Simulation summary

crystal, space group, case, functional, remark, result
AgZn2InSe4, Cm, -, DFT-r2SCAN, -, ΔE_f -0.65 eV per atom
SnPt2Te6, P-3m1, -, rev-vdW-DF2, -, lattice constant a 4.114 Å; cell parameter along the c axis 16.53 Å; ρ 8.736 g/cm3; nearest-neighbor distance averaged over all atoms 2.824 Å
Zn3Ga, Immm, -, DFT-PBE, -, lattice constant a 2.610 Å; unit-cell parameter b 4.985 Å; cell parameter along the c axis 10.17 Å; ρ 6.675 g/cm3; nearest-neighbor distance averaged over all atoms 2.610 Å; minimum distance from Ga to its nearest neighbors 2.610 Å
W3MoSi8, C2/m, -1.5% strain applied along the [010] axis, DFT-PBEsol, -, electronic density of states near the Fermi level (within about 0.4 eV) 0.130 states/eV per atom; E_strained − E_unstrained 3.852 meV atom⁻¹; uniaxial stress (tension positive) -6.041 GPa
LiRh, P-6m2, at the lattice parameters of LiPt, DFT-PBEsol, doubtful, ⟨v_F⟩ 3.195 10⁵ m/s
MgCd2ZnO4, Cm, -0.75% strain applied along the [100] axis, DFT-PBEsol, -, E_strained − E_unstrained 0.198 meV atom⁻¹; uniaxial stress (tension positive) -0.574 GPa
WMoO6, P21/m, -, HSEsol, -, calculated bandgap energy 2.47 eV
SnSb2Se2Te2, -, "two-dimensional (2D) nanosheet, +0.8% uniaxial strain along the shortest lattice vector", DFT (LDA), doubtful, EA 4.71 eV